{"compound": "Σ = 13 (510) copper grain boundary with S inserted into interstice 1", "method": "LDA (SIESTA, on a learned potential's structure, basis: double-ζ polarised, transmission mesh ang: 130)", "resistance-area product [fΩ m²]": 0.4572}
{"compound": "Σ13(510) boundary in tungsten with boron occupying interstice 1 and silicon replacing the host atom at the loose site", "method": "r2SCAN", "grain boundary segregation energy per defect [eV]": -1.67, "excess volume per unit area [Å]": 1.11, "resistance-area product [fΩ m²]": 1.257}
{"compound": "O/Al/Mo/Al(111) at -4.8% strain", "method": "PET-MAD (a learned potential)", "adsorption energy of oxygen at a coverage of 1/4 ML [eV]": -5.26, "O adsorption energy (θ = 1/4 → 1/2 ML) [eV]": -5.14, "incremental adsorption energy of O from 1/2 to 1 ML coverage [eV]": -5.83, "perpendicular O vibrational frequency at 1/4 ML [cm⁻¹]": 437}
{"compound": "O hopping along CH2(for O)-Si⁴⁺-CH2(for O) at a Si(001)/SiO2 interface, model A (around 21: Si-O-Si 144° and 139°)", "method": "PET-MAD (a learned potential)", "site energy difference (final site minus initial site) [eV]": 0.461, "diffusion barrier [eV]": 2.67}
{"compound": "boron incorporated in the film on the silicon site surrounded by 2 titanium and 4 silicon atoms (site 3) in sample 3 of silicon contacted with amorphous Ti0.33Si0.67", "method": "r²SCAN (VASP, relaxed)", "segregation energy ΔE_seg vs. bulk [eV]": -0.367, "ΔΦBn [eV]": 0.0337, "dopant-induced volume change [Å³]": -1.15}
{"compound": "Ga-for-Si substitution at plane 3, site 1 (4-fold coordinated by Si) in wide sample 1 of the a-Ti0.50Si0.50-on-Si contact", "method": "HSE06 (VASP, unrelaxed)", "segregation energy ΔE_seg vs. bulk [eV]": -1.06, "ΔΦBn [eV]": 0.229}
{"compound": "oxygen on -1%-strained W_ML/Os/Pd(111)", "method": "PET-MAD (a learned potential)", "adsorption energy of oxygen at a coverage of 1/4 ML [eV]": -5.23, "O adsorption energy (θ = 1/4 → 1/2 ML) [eV]": -5.29, "incremental adsorption energy of O from 1/2 to 1 ML coverage [eV]": -4.91, "perpendicular O vibrational frequency at 1/4 ML [cm⁻¹]": 553}
{"compound": "Se for Si in the film (site 1, with 2 Ti and 4 Si as neighbours) at a contact of amorphous Ti0.50Si0.50 on Si, wide sample 4", "method": "r2SCAN", "dopant-induced volume change [Å³]": 5.70, "energy left over after taking out the dopant atom [eV]": -0.020, "magnitude of the volume change remaining once the dopant is removed [Å³]": 1.9}
{"compound": "substitutional carbon impurity at the amorphous-Zr0.50Si0.50-on-Si contact (sample 3, atomic plane 1, Si site 3, first shell of 2 Zr and 4 Si)", "method": "a tunnelling model on r²SCAN (VASP, relaxed)", "log10(contact resistivity in ohm-cm²)": -9.19}
{"compound": "B diffusion step at the interface between Si(001) and SiO2 (model B, +7.5% strain, Si²⁺→N→Ge pathway across site 26, N in place of O, Ge in place of Si⁴⁺, Si-O-Si 153°)", "method": "PET-MAD (a learned potential)", "site energy difference (final site minus initial site) [eV]": -0.261, "diffusion barrier [eV]": 1.85}
{"compound": "O2 on Ti(0001), with oxygen at 1/4 ML", "method": "PET-MAD (a learned potential)", "dissociation barrier of O2 [eV]": 0.00, "energy change on dissociative chemisorption of O2 [eV]": -14.0}
{"compound": "S/O co-doped Ru (20-23) grain boundary (S at interstitial position 1, O at both interstitial position 2 and the small-volume substitutional site)", "method": "PET-MAD (a learned potential)", "grain boundary segregation energy per defect [eV]": -1.35, "grain boundary excess energy [J/m2]": -0.634, "excess volume per unit area [Å]": 1.03}
{"compound": "oxygen adsorbed on Rh(111) strained by +3%", "method": "r²SCAN (our DFT code, four layers)", "adsorption energy of oxygen at a coverage of 1/4 ML [eV]": -2.25, "O adsorption energy (θ = 1/4 → 1/2 ML) [eV]": -1.83, "incremental adsorption energy of O from 1/2 to 1 ML coverage [eV]": -1.34, "Δφ(θ = 1/4 ML) [eV]": 0.37, "perpendicular O vibrational frequency at 1/4 ML [cm⁻¹]": 417}
{"compound": "Al for Si in the film (site 11, with 7 Ti and 3 Si as neighbours) at a contact of amorphous Ti0.50(Si,Ge)0.50 on Si0.5Ge0.5, wide sample 3", "method": "a tunnelling model on HSE06 with spin–orbit coupling", "log10(contact resistivity in ohm-cm²)": -8.83}
{"compound": "Σ11(113) molybdenum grain boundary co-doped with carbon and sulfur at interstitial positions 1 and 3 respectively and with the host atom removed from its largest-volume site", "method": "r²SCAN (VASP, on a learned potential's structure, coarse mesh)", "grain boundary segregation energy per defect [eV]": -1.16, "grain boundary excess energy [J/m2]": 1.94}
{"compound": "a Σ3(112) grain boundary in Ir with P in hole 1", "method": "PET-MAD (a learned potential)", "grain boundary segregation energy per defect [eV]": -0.864, "grain boundary excess energy [J/m2]": 0.0808, "excess volume per unit area [Å]": 0.765}